Calculated properties

DFT-r2SCAN gives ordered AuGa0.5Al1.5 [Pn-3m, no. 224] a mean atomic volume of 18.2 Å^3/atom. r²SCAN+D3 gives BeC2H6 [Ibam] a mean atomic volume of 7.2 Å^3/atom.